We ran PBE+D3(BJ) on a nanosheet of trigonal ordered In0.5Ga0.5Se in P-3m1, #164 (1 layer) (remark: doubtful) and found that its electron affinity is 4.4 eV.
We ran LDA on a nanosheet of orthorhombic silver nitrite in Imm2, #44 (1 layer) and found that its electron affinity is 5.9 eV.
When a nanosheet of trigonal MoSSe in P3m1, #156 (5 layers) is calculated with r2SCAN+rVV10 (remark: doubtful), the electron affinity is 3.8 eV.
When the (110) surface of CsCl-type rubidium iodide in Pm-3m, #221 (9.2 Å film) is calculated with PBEsol+D3, the electron affinity is 1.5 eV. In experiments on RbI (Fm-3m), the electron affinity is 1.2 eV.